[r²SCAN+rVV10] Mg₃Ir₂Ag (110) surface [P4/mmm, #123], 9.0 Å film: vacuum work function = 4.3 eV
[HISS] Pd₂NiTe₂ (010) surface [Ibam, #72], 11.3 Å film: vacuum work function = 4.9 eV
[PBEsol] Ir₂Ni (001) surface [Pnma, #62], 3.9 Å film: vacuum work function = 4.8 eV
[LDA] HfZrMoIr (110) surface [F-43m, #216], 9.2 Å film: vacuum work function = 4.1 eV
[PBEsol] CaBi (110) surface [P4/mmm, #123], 13.1 Å film: vacuum work function = 3.6 eV
[mBEEF] HfCoAl₂ (001) surface [Cmcm, #63], 13.2 Å film: vacuum work function = 4.1 eV
[r2SCAN] Ir2Co5 [C2/m], (001) surface, 11.2 Å film: vacuum work function = 4.7 eV
[PBEsol] Zr6CO2, (10-10) film, about 15 Å thick (on the ordered crystal's own axes), with Se for the outermost O: vacuum work function = 3.7 eV